Computed values

r²SCAN+U run on copper metavanadate in C2 (remark: the magnetic order is undecided) finished: net magnetic moment = 0.1 μB per atom
r2SCAN run on Mo2NiPt3 in Cm finished: formation energy = -0.3 eV per atom
r²SCAN+U run on MgFe4O5 in C2221 finished: formation energy = -1.7 eV per atom
r2SCAN run on ZnGa2TiO6 in Pna21 finished: formation energy = -2.4 eV per atom
r2SCAN run on In3C in P21/c finished: formation energy = 0.0 eV per atom
r2SCAN run on TaNiB in Pnma, (001) surface, no spin finished: surface energy = 3.5 J/m²
r²SCAN+rVV10 run on dolomite-type barium titanium borate finished: calculated band gap = 2.9 eV
diffusion Monte Carlo on cohesion (with LDA's fixed nodes) run on SrC2 in C2/m finished: cohesive energy by diffusion Monte Carlo = 5.82 eV per atom
r2SCAN run on Ir2FeGa in P4/mcc finished: formation energy = -0.3 eV per atom
r2SCAN run on NaMoSi2O6 in P-1 finished: largest atomic moment = 0.57 μB, magnetisation = 0.11 T
r²SCAN+rVV10 run on NbNi3Se5 in Cm finished: volume = 18 Å³ per atom
r2SCAN run on Na2W4O13 in P-1 finished: volume = 13 Å³ per atom
r2SCAN run on ScFeC in P42/mmc finished: volume = 14 Å³ per atom
r2SCAN run on niobium dinitride in Cmce finished: volume = 9 Å³ per atom
r2SCAN run on Nb3Te in Pm-3n finished: volume = 18 Å³ per atom
r2SCAN run on RbSrLuTeO6 in F-43m finished: shear modulus = 86.6 GPa, Young's modulus = 217 GPa
r²SCAN+rVV10 run on Ge3As6S in C2/m finished: density = 4.86 g/cm³, energy above competing phases = 21 meV/atom, cohesive energy = 3.45 eV/atom
r2SCAN run on CuAuSe in Pnma finished: net magnetic moment = 0.0 μB per atom
r²SCAN+D4 run on Zr2TeBr2 in P63/mmc finished: density = 6.18 g/cm³, energy above competing phases = 26 meV/atom, states at Fermi level = 0.08 per eV per atom
r2SCAN run on (110) TaNb4Fe4P4 surface in I4/m finished: surface energy = 2.1 J/m²
HSE06 run on LiCd2InTe4 in Pmn21 finished: calculated least direct gap = 1.98 eV, density = 5.19 g/cm³
r²SCAN+rVV10 run on (31-1) Cd5InSb2As3 surface in Cc finished: surface energy = 0.6 J/m²
r2SCAN run on SrNbWO6 in P4/mmm finished: formation energy = -2.8 eV per atom
r2SCAN run on MgSiO3 in Fddd finished: shear modulus = 118 GPa, Young's modulus = 288 GPa [experimental value: MgSiO3 (perovskite, Pnma): shear modulus = 184.2 GPa (298 K, Voigt-Reuss-Hill average); MgSiO3 (phase not stated): Young's modulus = 90 GPa (ceramic)]